Al4AgLi3Te8 (space group P-4)
functional: at 0 K, r2SCAN
max. clamped EO coefficient r_ij: 3.17 pm/V
n³r^S in the optimum orientation: 47.0 pm/V
largest clamped electro-optic figure of merit n³r/ε with ε along the field: 5.82 pm/V

MgNaAs (space group P6_3mc)
functional: at 0 K, r2SCAN+rVV10
max. clamped EO coefficient r_ij: 4.51 pm/V
n³r^S in the optimum orientation: 105.0 pm/V
largest clamped electro-optic figure of merit n³r/ε with ε along the field: 5.67 pm/V

Na6Nb3SbO4(PO4)6 (space group P1)
functional: at 0 K, r2SCAN
max. clamped EO coefficient r_ij: 18.01 pm/V
n³r^S in the optimum orientation: 112.0 pm/V
largest clamped electro-optic figure of merit n³r/ε with ε along the field: 6.39 pm/V

NaCa2ScO4 (space group Fmm2)
functional: at 0 K, r2SCAN
max. clamped EO coefficient r_ij: 6.64 pm/V
n³r^S in the optimum orientation: 44.1 pm/V
largest clamped electro-optic figure of merit n³r/ε with ε along the field: 3.23 pm/V

SnNa2Cs3As3 (space group P-62m)
functional: at 0 K, r2SCAN+rVV10
max. clamped EO coefficient r_ij: 5.56 pm/V
highest clamped EO figure of merit n³r: 93.9 pm/V
clamped n³r/ε in the optimal direction (ε parallel to the applied field): 9.50 pm/V

GaMgCl3 (space group R3m)
functional: at 0 K, r2SCAN
max. clamped EO coefficient r_ij: 14.81 pm/V
n³r^S in the optimum orientation: 91.8 pm/V
largest clamped electro-optic figure of merit n³r/ε with ε along the field: 5.90 pm/V

SrZnVN3 (space group Cc)
functional: at 0 K, r2SCAN
max. clamped EO coefficient r_ij: 6.74 pm/V
highest clamped EO figure of merit n³r: 113.2 pm/V
largest clamped electro-optic figure of merit n³r/ε with ε along the field: 7.19 pm/V

LiZnNb3O9 (space group P3c1)
functional: at 0 K, r2SCAN
max. clamped EO coefficient r_ij: 33.13 pm/V
n³r^S in the optimum orientation: 381.9 pm/V
largest clamped electro-optic figure of merit n³r/ε with ε along the field: 10.11 pm/V